| Compound | Space group | Method | Remark | Heat of formation [eV per atom] |
|---|---|---|---|---|
| Ga4P3Sb | Cm | PBEsol | - | -0.29 |
| CoNi3Sn8 | P4/mmm | LDA | - | -0.23 |
| CoPd3SiGe3 | Pm | revTPSS | doubtful: it includes the strain energy of another functional's geometry | -0.49 |
| WTiSi2 | Pmm2 | PBEsol | - | -0.37 |
| ordered W0.5Mo0.5N | P-3m1 | r2SCAN | doubtful: it includes the strain energy of another functional's geometry | -0.37 |
| HfZr2N3 | I4/mmm | PBE | doubtful: it includes the strain energy of another functional's geometry | -1.79 |
| Sn2GeSiO8 | I-4 | PW91 | doubtful: it includes the strain energy of another functional's geometry | -1.77 |
| HfMoN2 | C2/m | PBEsol | - | -1.14 |
| Pr2Cr3Fe12Sn2 | R-3m | PBE | - | 0.15 |
| Zr2Co12As7 | P-6 | PBE | - | -0.41 |
| Y2ScAlN4 | R3m | MACE-MPA-0 (machine-learned potential) | - | -1.52 |
| In3AlP2N2 | Cm | PET-MAD-S 1.6 (machine-learned potential) | - | -0.22 |